Relaxed structures from a DFT study of Bi on S's site in Ge4Se3S (P-1)

They can include metastable forms and reference structures, such as a clean host or a free molecule. Learned potentials proposed many of the starting structures, and made any amorphous part.

A periodic cell (BiGe32S7Se24, charge -1), relaxed in r2SCAN+rVV10 with forces of up to 0.12 eV/Å left:
64
Lattice="-11.7588 0.0165 -0.0215 3.5389 -2.9523 -10.8487 -3.7098 -11.5476 0.0072" pbc="T T T"
Ge -11.755 -13.42 -9.608
Ge -6.946 -7.644 -9.587
Ge -5.87 -13.453 -9.53
Ge -9.325 -10.553 -9.482
Ge -1.065 -7.674 -9.526
Ge -4.514 -4.837 -9.486
Ge 1.378 -4.811 -9.489
Ge -3.425 -10.577 -9.447
Se -7.01 -5.142 -9.267
Se -8.359 -13.83 -9.239
Se -2.482 -13.822 -9.235
Se -5.945 -10.927 -9.216
Se -0.078 -10.911 -9.243
Se -3.563 -8.057 -9.197
Se -9.461 -8.03 -9.246
Se -1.134 -5.148 -9.245
S -8.862 -10.915 -7.096
S -2.979 -10.936 -7.066
Se -6.518 -7.986 -7.06
S -4.05 -5.174 -7.091
S -9.962 -5.138 -7.136
Se -7.599 -2.172 -7.11
Se -0.645 -7.985 -7.013
Se -1.718 -2.238 -7.032
Ge -8.803 -13.328 -6.746
Ge -2.91 -13.344 -6.72
Ge -12.356 -10.532 -6.734
Ge -6.483 -10.517 -6.741
Ge -4.015 -7.556 -6.694
Ge -9.889 -7.539 -6.74
Ge -1.655 -4.782 -6.721
Ge -7.599 -4.693 -6.659
Ge -12.679 -12.484 -4.193
Ge 0.201 -4.052 -4.176
Ge -3.117 -1.158 -4.152
Ge -10.203 -9.726 -4.127
Ge -4.381 -9.745 -4.13
Ge -7.957 -6.892 -4.055
Ge -2.091 -6.936 -4.096
Ge -5.504 -3.923 -4.091
Bi -8.833 -3.678 -3.998
Se -4.296 -12.285 -3.848
Se -10.154 -12.231 -3.834
S -7.845 -9.346 -3.768
S -2.021 -9.321 -3.753
Se -11.36 -6.548 -3.838
Se -5.455 -6.462 -3.83
S -3.101 -3.545 -3.771
Se -11.896 -3.585 -1.697
Se -9.415 -0.638 -1.691
Se -10.783 -9.349 -1.641
Se -4.906 -9.349 -1.639
Se -2.521 -6.418 -1.609
Se -5.919 -3.588 -1.567
Se -3.522 -0.688 -1.646
Se -8.347 -6.527 -1.54
Ge -13.306 -9.676 -1.395
Ge -7.415 -9.705 -1.4
Ge -2.654 -3.867 -1.394
Ge -10.866 -6.834 -1.32
Ge -5 -6.821 -1.315
Ge -6.017 -1.059 -1.313
Ge -0.142 -1.084 -1.342
Ge -8.427 -3.969 -1.238

A periodic cell (BiGe32S7Se24, charge +1), relaxed in r2SCAN+rVV10:
64
Lattice="-11.7588 0.0165 -0.0215 3.5389 -2.9523 -10.8487 -3.7098 -11.5476 0.0072" pbc="T T T"
Ge -7.012 -7.636 -9.584
Ge -11.778 -13.437 -9.513
Ge -5.892 -13.418 -9.548
Ge -9.332 -10.597 -9.471
Ge -1.023 -7.655 -9.53
Ge 1.343 -4.77 -9.49
Ge -3.411 -10.613 -9.417
Ge -4.52 -4.752 -9.424
Se -9.485 -8.04 -9.289
Se -7.046 -5.124 -9.325
Se -8.39 -13.786 -9.193
Se -2.513 -13.793 -9.203
Se -5.944 -10.889 -9.249
Se -0.081 -10.939 -9.166
Se -3.542 -8.046 -9.207
Se -1.154 -5.14 -9.216
S -8.862 -10.929 -7.083
S -2.992 -10.915 -7.05
S -9.941 -5.179 -7.14
S -4.099 -5.111 -7.054
Se -6.519 -8.003 -7.034
Se -0.652 -8.005 -7.009
Se -7.634 -2.266 -6.997
Se -1.753 -2.192 -7.041
Ge -9.909 -7.576 -6.803
Ge -7.553 -4.814 -6.83
Ge -8.829 -13.34 -6.678
Ge -2.946 -13.341 -6.686
Ge -6.477 -10.584 -6.747
Ge -12.367 -10.543 -6.693
Ge -1.683 -4.722 -6.707
Ge -4.019 -7.475 -6.618
Ge -7.754 -7.112 -4.664
Ge 0.222 -4.049 -4.179
Ge -5.488 -3.929 -4.16
Ge -4.35 -9.764 -4.115
Ge -10.229 -9.705 -4.128
Ge -2.158 -6.966 -4.086
Ge -3.097 -1.135 -4.134
S -7.829 -9.412 -3.876
Se -11.453 -6.53 -3.856
Se -5.391 -6.477 -3.923
Bi -8.787 -3.931 -3.896
Ge -8.938 -1.097 -3.94
Se -4.272 -12.282 -3.823
Se -10.178 -12.219 -3.78
S -3.07 -3.528 -3.772
S -1.994 -9.349 -3.726
Se -8.485 -6.172 -1.942
Se -11.852 -3.585 -1.704
Se -10.739 -9.265 -1.637
Se -4.897 -9.345 -1.645
Se -2.588 -6.431 -1.602
Se -5.851 -3.558 -1.575
Se -3.518 -0.603 -1.628
Ge -7.409 -9.615 -1.484
Se -9.412 -0.612 -1.545
Ge -13.264 -9.62 -1.364
Ge -5.076 -6.827 -1.387
Ge -10.915 -6.721 -1.368
Ge -2.647 -3.881 -1.406
Ge -0.165 -1.074 -1.318
Ge -5.988 -1.024 -1.271
Ge -8.184 -3.997 -0.665

A periodic cell (BiGe32S7Se24, charge +1, atomic moments summing to 1.4 μB), relaxed in r2SCAN+rVV10:
64
Lattice="-11.7588 0.0165 -0.0215 3.5389 -2.9523 -10.8487 -3.7098 -11.5476 0.0072" pbc="T T T"
Ge -11.78 -13.422 -9.575
Ge -5.883 -13.427 -9.529
Ge -9.324 -10.575 -9.474
Ge -6.953 -7.664 -9.548
Ge -1.062 -7.668 -9.501
Ge -4.526 -4.798 -9.457
Ge 1.337 -4.798 -9.467
Ge -3.428 -10.585 -9.414
Se -9.451 -8.037 -9.273
Se -7.043 -5.139 -9.308
Se -8.383 -13.811 -9.248
Se -2.511 -13.813 -9.229
Se -5.958 -10.9 -9.212
Se -0.08 -10.916 -9.208
Se -3.562 -8.046 -9.192
Se -1.173 -5.138 -9.213
S -8.881 -10.925 -7.089
S -9.946 -5.161 -7.118
S -4.114 -5.124 -7.077
Se -7.616 -2.232 -7.076
S -2.992 -10.927 -7.048
Se -6.555 -7.965 -7.035
Se -0.639 -8.006 -6.993
Se -1.754 -2.204 -7.029
Ge -9.878 -7.572 -6.766
Ge -7.561 -4.776 -6.813
Ge -8.814 -13.342 -6.742
Ge -2.934 -13.345 -6.724
Ge -0.612 -10.557 -6.711
Ge -6.507 -10.525 -6.728
Ge -4.045 -7.521 -6.686
Ge -1.708 -4.739 -6.711
Ge -12.609 -12.471 -4.167
Ge 0.219 -4.095 -4.224
Ge -3.112 -1.141 -4.152
Ge -10.196 -9.685 -4.149
Ge -4.383 -9.732 -4.122
Ge -2.102 -6.955 -4.105
Ge -7.905 -6.907 -4.134
Ge -5.479 -3.922 -4.069
Bi -8.82 -3.678 -3.884
Se -4.3 -12.267 -3.847
Se -10.14 -12.198 -3.824
S -7.833 -9.33 -3.797
S -2.016 -9.336 -3.752
Se -11.37 -6.554 -3.843
Se -5.422 -6.456 -3.84
S -3.079 -3.55 -3.794
Se -10.778 -9.33 -1.651
Se -11.846 -3.584 -1.746
Se -9.413 -0.657 -1.695
Se -4.908 -9.332 -1.632
Se -8.345 -6.503 -1.596
Se -2.514 -6.439 -1.614
Se -3.529 -0.657 -1.641
Se -5.86 -3.565 -1.538
Ge -13.29 -9.68 -1.396
Ge -7.415 -9.672 -1.411
Ge -2.609 -3.896 -1.421
Ge -0.152 -1.084 -1.362
Ge -10.865 -6.813 -1.318
Ge -5 -6.817 -1.312
Ge -6.009 -1.022 -1.287
Ge -8.303 -4.019 -1.049

A periodic cell (BiGe32S7Se24, charge +3), relaxed in r2SCAN+rVV10:
64
Lattice="-11.7588 0.0165 -0.0215 3.5389 -2.9523 -10.8487 -3.7098 -11.5476 0.0072" pbc="T T T"
Ge -5.937 -13.373 -9.554
Ge -11.816 -13.438 -9.481
Ge -7.016 -7.627 -9.542
Ge -1.045 -7.635 -9.513
Ge 1.271 -4.753 -9.499
Ge -9.326 -10.616 -9.45
Ge -3.438 -10.609 -9.418
Se -7.104 -5.115 -9.365
Ge -4.576 -4.74 -9.375
Se -9.474 -8.038 -9.319
Se -8.448 -13.77 -9.242
Se -2.559 -13.778 -9.236
Se -0.091 -10.933 -9.193
Se -5.98 -10.84 -9.246
Se -1.238 -5.102 -9.218
Se -3.531 -8.051 -9.128
S -10.007 -5.174 -7.157
S -8.894 -10.927 -7.07
S -3.005 -10.9 -7.061
Se -0.66 -8.003 -7.008
Se -6.588 -7.932 -6.978
S -4.211 -5.006 -6.991
Se -7.679 -2.26 -6.972
Se -1.806 -2.14 -7.041
Ge -7.631 -4.798 -6.898
Ge -9.925 -7.579 -6.825
Ge -8.839 -13.344 -6.706
Ge -2.977 -13.324 -6.724
Ge -6.513 -10.561 -6.738
Ge -12.375 -10.543 -6.723
Ge -1.767 -4.659 -6.718
Ge -4.122 -7.355 -6.411
Ge -7.743 -7.137 -4.646
Ge 0.232 -4.128 -4.324
Ge -4.33 -9.771 -4.12
Ge -10.22 -9.697 -4.128
Ge -2.105 -7.034 -4.104
Ge -3.093 -1.128 -4.139
Ge -5.468 -3.921 -4.036
Ge -8.884 -1.1 -3.96
Se -4.266 -12.289 -3.873
S -7.817 -9.413 -3.879
Se -11.41 -6.578 -3.906
Se -5.349 -6.49 -3.932
Bi -8.768 -3.974 -3.924
Se -10.159 -12.23 -3.788
S -1.956 -9.409 -3.758
S -3.061 -3.547 -3.82
Se -8.436 -6.126 -1.935
Se -11.751 -3.605 -1.818
Se -4.855 -9.365 -1.64
Se -10.721 -9.262 -1.622
Se -2.5 -6.482 -1.622
Se -9.374 -0.693 -1.558
Se -3.499 -0.609 -1.624
Ge -7.376 -9.618 -1.477
Ge -2.544 -3.92 -1.471
Se -5.763 -3.56 -1.479
Ge -13.225 -9.681 -1.386
Ge -4.987 -6.864 -1.364
Ge -10.873 -6.7 -1.401
Ge -0.132 -1.108 -1.378
Ge -5.966 -1.022 -1.254
Ge -8.069 -4.061 -0.459

A periodic cell (BiGe32S7Se24, atomic moments summing to 0.7 μB), relaxed in r2SCAN+rVV10:
64
Lattice="-11.7588 0.0165 -0.0215 3.5389 -2.9523 -10.8487 -3.7098 -11.5476 0.0072" pbc="T T T"
Ge -11.77 -13.419 -9.59
Ge -6.949 -7.659 -9.556
Ge -5.883 -13.434 -9.542
Ge -9.323 -10.566 -9.477
Ge -1.053 -7.661 -9.512
Ge -4.532 -4.813 -9.474
Ge 1.351 -4.797 -9.474
Ge -3.424 -10.581 -9.426
Se -8.38 -13.818 -9.257
Se -0.08 -10.911 -9.256
Se -9.449 -8.036 -9.256
Se -7.042 -5.14 -9.295
Se -2.5 -13.812 -9.229
Se -5.955 -10.908 -9.208
Se -3.546 -8.053 -9.173
Se -1.162 -5.133 -9.227
S -8.871 -10.93 -7.092
S -2.972 -10.929 -7.054
S -9.955 -5.14 -7.124
S -4.105 -5.143 -7.091
Se -7.613 -2.201 -7.092
Se -6.539 -7.972 -7.045
Se -0.632 -7.98 -7.007
Se -1.74 -2.214 -7.039
Ge -8.804 -13.341 -6.752
Ge -12.341 -10.527 -6.755
Ge -7.574 -4.742 -6.783
Ge -2.925 -13.337 -6.715
Ge -6.495 -10.521 -6.732
Ge -9.88 -7.548 -6.739
Ge -4.039 -7.531 -6.68
Ge -1.704 -4.75 -6.718
Ge 0.223 -4.102 -4.263
Ge -12.644 -12.473 -4.241
Ge -3.135 -1.146 -4.163
Ge -10.207 -9.711 -4.133
Ge -4.382 -9.742 -4.145
Ge -2.074 -6.96 -4.129
Ge -7.957 -6.861 -4.011
Ge -5.527 -3.916 -4.019
Se -4.315 -12.281 -3.873
Bi -8.827 -3.663 -3.867
Se -10.142 -12.22 -3.824
S -7.853 -9.313 -3.778
S -2.015 -9.341 -3.775
Se -11.341 -6.573 -3.839
Se -5.456 -6.446 -3.824
S -3.109 -3.547 -3.807
Se -11.845 -3.585 -1.768
Se -4.904 -9.343 -1.652
Se -9.429 -0.67 -1.726
Se -10.792 -9.349 -1.641
Se -2.502 -6.434 -1.639
Se -3.529 -0.681 -1.648
Se -8.326 -6.555 -1.499
Se -5.866 -3.584 -1.504
Ge -13.314 -9.702 -1.422
Ge -7.413 -9.695 -1.406
Ge -2.604 -3.891 -1.444
Ge -0.154 -1.09 -1.388
Ge -10.869 -6.837 -1.305
Ge -4.981 -6.827 -1.308
Ge -6.016 -1.037 -1.298
Ge -8.335 -4.038 -1.104

A periodic cell (BiGe32S7Se24, charge +2, atomic moments summing to 0.7 μB), relaxed in r2SCAN+rVV10:
64
Lattice="-11.7588 0.0165 -0.0215 3.5389 -2.9523 -10.8487 -3.7098 -11.5476 0.0072" pbc="T T T"
Ge -7.015 -7.632 -9.56
Ge -11.797 -13.431 -9.499
Ge -5.91 -13.4 -9.548
Ge -9.329 -10.603 -9.464
Ge -1.017 -7.647 -9.522
Ge 1.312 -4.757 -9.491
Ge -3.42 -10.635 -9.417
Ge -4.545 -4.748 -9.405
Se -9.478 -8.035 -9.298
Se -7.074 -5.119 -9.342
Se -8.416 -13.783 -9.219
Se -2.536 -13.783 -9.218
Se -5.957 -10.869 -9.246
Se -0.084 -10.93 -9.175
Se -3.523 -8.065 -9.168
Se -1.191 -5.121 -9.221
S -8.878 -10.928 -7.081
S -2.999 -10.906 -7.053
S -9.97 -5.167 -7.147
Se -6.546 -7.974 -7.008
Se -0.653 -7.998 -7.008
S -4.15 -5.065 -7.033
Se -7.652 -2.261 -6.988
Se -1.777 -2.174 -7.039
Ge -7.586 -4.802 -6.866
Ge -9.915 -7.568 -6.808
Ge -8.827 -13.338 -6.698
Ge -2.96 -13.332 -6.705
Ge -6.495 -10.579 -6.742
Ge -12.371 -10.539 -6.706
Ge -1.72 -4.7 -6.72
Ge -4.06 -7.426 -6.549
Ge -7.742 -7.122 -4.66
Ge 0.202 -4.087 -4.243
Ge -4.348 -9.768 -4.116
Ge -10.231 -9.691 -4.131
Ge -2.141 -6.999 -4.089
Ge -5.472 -3.925 -4.087
Ge -3.091 -1.136 -4.139
Ge -8.9 -1.086 -3.962
S -7.828 -9.406 -3.88
Se -11.441 -6.55 -3.875
Se -5.368 -6.484 -3.925
Bi -8.798 -3.945 -3.899
Se -4.269 -12.288 -3.845
Se -10.165 -12.214 -3.788
S -3.059 -3.544 -3.793
S -1.982 -9.381 -3.741
Se -8.469 -6.139 -1.942
Se -11.798 -3.595 -1.753
Se -4.884 -9.35 -1.644
Se -10.732 -9.264 -1.63
Se -2.552 -6.456 -1.608
Se -9.394 -0.666 -1.562
Se -3.518 -0.601 -1.633
Ge -7.401 -9.613 -1.485
Se -5.814 -3.554 -1.524
Ge -13.245 -9.66 -1.379
Ge -5.045 -6.841 -1.38
Ge -10.897 -6.71 -1.379
Ge -2.596 -3.901 -1.431
Ge -0.152 -1.089 -1.343
Ge -5.983 -1.017 -1.266
Ge -8.113 -4.047 -0.515

A periodic cell (BiGe32S7Se24, charge +2, atomic moments summing to 0.7 μB), relaxed in r2SCAN+rVV10:
64
Lattice="-11.7588 0.0165 -0.0215 3.5389 -2.9523 -10.8487 -3.7098 -11.5476 0.0072" pbc="T T T"
Ge -11.795 -13.435 -9.498
Ge -5.904 -13.387 -9.541
Ge -9.33 -10.618 -9.453
Ge -7.018 -7.632 -9.534
Ge -1.051 -7.646 -9.517
Ge 1.294 -4.776 -9.492
Ge -3.432 -10.613 -9.424
Ge -4.55 -4.752 -9.365
Se -9.48 -8.056 -9.301
Se -7.076 -5.12 -9.328
Se -8.406 -13.779 -9.212
Se -2.533 -13.802 -9.217
Se -5.97 -10.852 -9.238
Se -0.089 -10.929 -9.183
Se -1.212 -5.119 -9.21
Se -3.546 -8.06 -9.131
S -8.88 -10.931 -7.071
S -2.995 -10.901 -7.057
S -9.983 -5.171 -7.146
Se -6.577 -7.98 -6.979
Se -0.674 -8.017 -7.009
S -4.155 -5.027 -6.983
Se -7.659 -2.271 -6.986
Se -1.775 -2.172 -7.032
Ge -7.603 -4.81 -6.854
Ge -9.936 -7.573 -6.817
Ge -8.833 -13.342 -6.691
Ge -2.958 -13.324 -6.713
Ge -12.364 -10.554 -6.711
Ge -6.496 -10.579 -6.73
Ge -1.721 -4.692 -6.699
Ge -4.125 -7.354 -6.33
Ge -7.795 -7.151 -4.683
Ge 0.165 -4.063 -4.224
Ge -4.335 -9.769 -4.109
Ge -10.242 -9.693 -4.121
Ge -2.145 -7.017 -4.053
Ge -5.482 -3.896 -4.091
Ge -3.091 -1.134 -4.133
Ge -8.902 -1.073 -3.959
S -7.839 -9.413 -3.881
Se -11.462 -6.529 -3.873
Se -5.4 -6.475 -3.944
Bi -8.826 -3.948 -3.9
Se -4.261 -12.284 -3.835
Se -10.164 -12.209 -3.774
S -3.068 -3.542 -3.779
S -1.977 -9.393 -3.721
Se -8.483 -6.115 -1.95
Se -11.819 -3.602 -1.729
Se -4.879 -9.364 -1.636
Se -10.721 -9.259 -1.617
Se -2.556 -6.443 -1.588
Se -9.388 -0.664 -1.557
Se -3.523 -0.61 -1.622
Ge -7.397 -9.618 -1.483
Se -5.823 -3.561 -1.526
Ge -5.035 -6.86 -1.384
Ge -10.902 -6.703 -1.378
Ge -2.625 -3.888 -1.405
Ge -13.224 -9.657 -1.348
Ge -0.149 -1.09 -1.333
Ge -5.988 -1.025 -1.246
Ge -8.103 -4.061 -0.447

A periodic cell (BiGe32S7Se24, charge +1), relaxed in r2SCAN+rVV10 with forces of up to 0.10 eV/Å left:
64
Lattice="-11.7588 0.0165 -0.0215 3.5389 -2.9523 -10.8487 -3.7098 -11.5476 0.0072" pbc="T T T"
Ge -11.79 -13.421 -9.565
Ge -5.903 -13.412 -9.559
Ge -9.318 -10.57 -9.483
Ge -6.956 -7.644 -9.539
Ge -1.003 -7.646 -9.492
Ge -4.573 -4.774 -9.476
Ge 1.334 -4.78 -9.465
Ge -3.412 -10.602 -9.422
Se -8.412 -13.794 -9.274
Se -0.081 -10.909 -9.263
Se -9.44 -8.028 -9.282
Se -7.082 -5.12 -9.318
Se -2.523 -13.802 -9.226
Se -5.958 -10.883 -9.218
Se -3.504 -8.055 -9.169
Se -1.174 -5.119 -9.22
S -8.883 -10.926 -7.1
S -2.971 -10.909 -7.056
S -9.954 -5.144 -7.112
S -4.152 -5.107 -7.108
Se -7.64 -2.21 -7.064
Se -1.771 -2.19 -7.054
Se -6.551 -7.955 -7.046
Se -0.615 -7.975 -6.997
Ge -8.818 -13.337 -6.76
Ge -12.334 -10.525 -6.767
Ge -9.86 -7.556 -6.753
Ge -7.562 -4.762 -6.831
Ge -2.952 -13.321 -6.716
Ge -6.507 -10.521 -6.74
Ge -4.071 -7.484 -6.665
Ge -1.741 -4.721 -6.728
Ge 0.304 -4.145 -4.423
Ge -12.647 -12.466 -4.275
Ge -6.885 -12.663 -4.195
Ge -4.397 -9.711 -4.169
Ge -2.046 -6.96 -4.169
Ge -10.224 -9.677 -4.144
Ge -7.956 -6.797 -3.969
Se -4.353 -12.25 -3.913
Ge -5.591 -3.91 -3.94
S -3.167 -3.536 -3.87
Se -10.158 -12.198 -3.818
S -2.02 -9.336 -3.793
S -7.872 -9.244 -3.799
Se -11.308 -6.587 -3.846
Se -5.45 -6.422 -3.823
Bi -8.852 -3.614 -3.629
Se -11.772 -3.561 -1.883
Se -4.91 -9.321 -1.672
Se -2.478 -6.408 -1.677
Se -9.468 -0.665 -1.746
Se -3.555 -0.643 -1.682
Se -10.813 -9.333 -1.648
Se -8.3 -6.578 -1.459
Ge -2.557 -3.884 -1.534
Ge -13.333 -9.69 -1.449
Ge -7.424 -9.658 -1.423
Se -5.798 -3.555 -1.443
Ge -0.185 -1.085 -1.446
Ge -10.864 -6.821 -1.29
Ge -4.955 -6.817 -1.304
Ge -6.027 -0.99 -1.291
Ge -8.206 -4.121 -0.805

A periodic cell (BiGe72S17Se54, atomic moments summing to 0.7 μB), relaxed in r2SCAN+rVV10:
144
Lattice="7.2487 8.5952 -10.8559 7.1351 8.7137 10.8612 10.3895 -8.62 10.8881" pbc="T T T"
S 5.499 6.382 -7.103
Se 7.836 9.312 -7.043
Ge 7.888 6.747 -6.777
Ge 10.36 9.728 -6.725
Ge 13.422 4.622 -4.099
Ge 12.361 10.395 -4.093
Ge 7.526 4.661 -3.997
Ge 9.996 7.613 -3.983
Bi 6.638 7.89 -3.869
Se 10.042 5.073 -3.81
S 12.425 7.98 -3.762
Se 4.686 2.15 -1.621
Se 10.573 2.172 -1.621
Se 12.989 5.073 -1.601
Se 11.932 10.862 -1.596
Se 7.15 4.957 -1.489
Se 9.622 7.939 -1.484
Ge 2.159 1.823 -1.414
Ge 8.046 1.822 -1.397
Ge 13.922 1.834 -1.405
Ge 12.881 7.615 -1.395
Ge 11.783 13.402 -1.414
Ge 4.596 4.678 -1.315
Ge 10.491 4.695 -1.313
Ge 9.431 10.509 -1.308
Ge 7.154 7.471 -1.129
Ge 17.806 1.046 1.345
Ge 6.063 1.045 1.371
Ge 11.94 1.035 1.375
Ge 10.895 6.799 1.402
Ge 16.739 6.825 1.375
Ge 15.655 12.577 1.373
Ge 8.524 3.874 1.485
Ge 14.39 3.903 1.465
Ge 13.3 9.668 1.459
Se 3.557 0.677 1.646
Se 15.304 0.669 1.642
Se 17.733 3.575 1.644
Se 13.147 12.207 1.643
Se 15.556 15.12 1.604
Se 9.435 0.665 1.653
Se 5.984 3.577 1.684
Se 11.86 3.573 1.684
Se 8.397 6.409 1.697
Se 14.238 6.44 1.66
Se 10.777 9.341 1.687
Se 16.644 9.362 1.673
S 4.118 -2.212 3.815
S 9.995 -2.243 3.813
S 8.952 3.52 3.85
S 14.83 3.542 3.828
S 3.053 3.554 3.794
Se 5.398 6.494 3.843
S 7.848 9.319 3.793
S 13.738 9.322 3.83
Se 10.172 12.262 3.843
Se 6.47 0.705 3.871
Se 12.35 0.695 3.87
Se 11.294 6.472 3.897
Se 17.157 6.494 3.871
Se 16.048 12.27 3.88
Ge 12.393 -1.86 4.144
Ge 6.504 -1.844 4.149
Ge 9.002 1.094 4.148
Ge 14.877 1.115 4.138
Ge 12.694 12.672 4.122
Ge 18.57 12.677 4.139
Ge 5.433 3.938 4.156
Ge 11.335 3.915 4.173
Ge 17.215 3.924 4.153
Ge 7.912 6.907 4.173
Ge 13.818 6.897 4.154
Ge 10.227 9.711 4.157
Ge 16.116 9.712 4.161
Ge 14.311 -1.152 6.638
Ge 10.982 1.781 6.744
Ge 16.915 2.027 6.703
Ge 7.589 4.759 6.744
Ge 13.46 4.759 6.737
Ge 12.375 10.523 6.75
Ge 12.042 -4.042 6.772
Ge 8.63 -1.009 6.753
Ge 19.375 4.772 6.765
Ge 9.91 7.559 6.76
Ge 15.771 7.579 6.771
Ge 21.657 7.573 6.774
Ge 18.243 10.531 6.753
Se 8.688 -3.567 7.029
Se 7.636 2.212 7.036
Se 13.513 2.198 6.998
Se 12.431 7.968 7.038
Se 18.3 7.989 7.038
Se 14.54 -3.657 7.057
S 11.01 -0.643 7.068
Se 19.436 2.252 7.067
S 9.97 5.135 7.083
S 15.83 5.17 7.093
S 21.743 5.158 7.108
S 14.739 10.912 7.105
S 20.624 10.912 7.089
Se 14.012 -0.685 9.149
Se 9.197 -6.434 9.236
Se 8.156 -0.657 9.247
Se 10.565 2.236 9.24
Se 16.42 2.268 9.201
Se 7.058 5.115 9.226
Se 12.926 5.079 9.227
Se 18.802 5.118 9.243
Se 11.613 -3.541 9.255
Se 9.47 8.006 9.252
Se 15.35 7.994 9.262
Se 21.218 8.013 9.262
Ge 11.492 -0.996 9.434
Ge 9.106 -3.9 9.527
Ge 13.925 1.849 9.476
Ge 8.061 1.876 9.535
Ge 10.402 4.769 9.451
Ge 16.262 4.802 9.463
Ge 6.966 7.644 9.523
Ge 12.849 7.613 9.534
Ge 18.711 7.643 9.539
Ge 15.384 -1.786 12.23
Ge 14.271 3.99 12.222
Ge 20.157 3.976 12.227
Ge 13.012 -4.705 12.307
Ge 11.92 1.082 12.299
Ge 17.8 1.06 12.307
Ge 16.705 6.838 12.31
Ge 22.58 6.844 12.284
Ge 10.843 6.853 12.304
Se 12.88 -2.164 12.492
Se 15.279 0.742 12.508
Se 11.768 3.62 12.502
Se 17.652 3.597 12.492
Se 14.174 6.522 12.525
Se 20.058 6.511 12.501
S 12.362 0.719 14.669
Se 14.683 3.65 14.723
Ge 12.429 -1.703 14.991
Ge 14.743 1.099 14.998
Ge 17.21 4.051 14.99
Ge 16.86 1.911 17.618
Se 16.929 -0.633 17.909
S 19.237 2.266 17.967

A periodic cell (BiGe72S17Se54, charge -1), relaxed in r2SCAN+rVV10:
144
Lattice="7.2487 8.5952 -10.8559 7.1351 8.7137 10.8612 10.3895 -8.62 10.8881" pbc="T T T"
S 5.465 6.392 -7.1
Ge 7.839 6.823 -6.658
Ge 10.343 9.743 -6.733
Ge 13.409 4.636 -4.088
Ge 7.508 4.644 -4.025
Ge 9.986 7.621 -4.048
Bi 6.646 7.875 -3.977
Se 10.029 5.075 -3.82
S 12.423 7.984 -3.762
Se 4.677 2.15 -1.619
Se 10.549 2.188 -1.606
Se 12.966 5.083 -1.597
Se 11.923 10.86 -1.611
Se 7.126 4.993 -1.52
Se 9.567 7.946 -1.541
Ge 2.153 1.834 -1.416
Ge 8.021 1.841 -1.401
Ge 13.908 1.84 -1.4
Ge 12.829 7.634 -1.398
Ge 11.768 13.398 -1.411
Ge 4.594 4.682 -1.326
Ge 10.459 4.719 -1.321
Ge 9.414 10.489 -1.335
Ge 7.043 7.551 -1.241
Ge 17.811 1.055 1.322
Ge 11.933 1.04 1.383
Ge 6.059 1.05 1.367
Ge 10.861 6.816 1.385
Ge 16.74 6.822 1.39
Ge 15.641 12.62 1.353
Ge 8.506 3.905 1.47
Ge 14.386 3.912 1.469
Ge 13.292 9.684 1.458
Se 3.55 0.695 1.635
Se 15.302 0.677 1.645
Se 17.721 3.591 1.638
Se 13.131 12.224 1.64
Se 15.543 15.141 1.613
Se 9.423 0.675 1.662
Se 5.976 3.582 1.669
Se 11.856 3.577 1.678
Se 8.358 6.442 1.69
Se 14.226 6.454 1.671
Se 10.769 9.354 1.669
Se 16.642 9.358 1.656
S 4.127 -2.218 3.799
S 9.996 -2.225 3.83
Se 18.217 0.745 3.822
S 8.937 3.535 3.839
S 14.822 3.542 3.833
S 3.047 3.574 3.794
S 7.84 9.324 3.804
S 13.735 9.328 3.828
Se 10.158 12.261 3.849
Se 6.461 0.706 3.873
Se 12.349 0.698 3.88
Se 5.381 6.497 3.853
Se 11.273 6.482 3.89
Se 17.134 6.491 3.893
Se 16.046 12.261 3.858
Ge 6.505 -1.848 4.142
Ge 14.884 1.113 4.147
Ge 5.427 3.946 4.147
Ge 10.222 9.713 4.149
Ge 16.124 9.716 4.146
Ge 12.684 12.696 4.125
Ge 18.561 12.678 4.144
Ge 12.406 -1.852 4.168
Ge 8.991 1.109 4.156
Ge 11.324 3.926 4.168
Ge 17.21 3.914 4.169
Ge 7.897 6.911 4.174
Ge 13.8 6.905 4.164
Ge 19.658 6.897 4.157
Ge 14.298 -1.105 6.719
Ge 16.887 2.016 6.734
Ge 7.573 4.763 6.746
Ge 13.453 4.755 6.747
Ge 9.896 7.566 6.75
Ge 12.037 -4.022 6.784
Ge 8.609 -0.991 6.777
Ge 5.111 1.797 6.752
Ge 10.979 1.785 6.751
Ge 19.36 4.782 6.774
Ge 15.747 7.595 6.783
Ge 12.37 10.522 6.752
Ge 18.223 10.545 6.768
Se 8.68 -3.55 7.04
Se 7.638 2.214 7.032
Se 13.519 2.193 7.01
Se 19.422 2.267 7.044
Se 12.42 7.969 7.037
Se 18.283 8.001 7.043
Se 14.529 -3.633 7.054
S 10.985 -0.627 7.099
S 9.956 5.144 7.083
S 15.822 5.184 7.098
S 21.735 5.158 7.105
S 14.742 10.886 7.092
S 20.609 10.923 7.093
Se 9.181 -6.433 9.247
Se 13.947 -0.682 9.218
Se 10.552 2.239 9.247
Se 16.418 2.281 9.234
Se 7.042 5.117 9.234
Se 12.918 5.093 9.239
Se 9.457 8.011 9.242
Se 11.591 -3.533 9.266
Se 8.113 -0.658 9.265
Se 18.785 5.126 9.257
Se 15.335 8.011 9.279
Se 21.211 8.015 9.258
Ge 9.09 -3.899 9.544
Ge 11.433 -0.98 9.477
Ge 8.042 1.876 9.541
Ge 13.914 1.857 9.505
Ge 10.394 4.777 9.457
Ge 16.248 4.811 9.477
Ge 6.954 7.645 9.54
Ge 12.831 7.627 9.543
Ge 18.703 7.649 9.546
Ge 15.374 -1.79 12.218
Ge 14.272 3.993 12.228
Ge 20.139 3.988 12.229
Ge 12.993 -4.681 12.306
Ge 11.917 1.088 12.306
Ge 17.803 1.062 12.302
Ge 16.71 6.841 12.326
Ge 22.586 6.844 12.283
Ge 10.806 6.861 12.286
Se 12.851 -2.142 12.518
Se 15.281 0.74 12.503
Se 11.762 3.63 12.506
Se 17.633 3.616 12.517
Se 14.181 6.524 12.515
Se 20.056 6.52 12.509
S 12.361 0.726 14.677
Se 14.677 3.645 14.732
Ge 14.747 1.095 14.995
Ge 17.203 4.07 15.01
Ge 14.406 -1.024 17.624
Ge 16.849 1.916 17.623
Se 16.926 -0.626 17.91
S 19.227 2.279 17.962
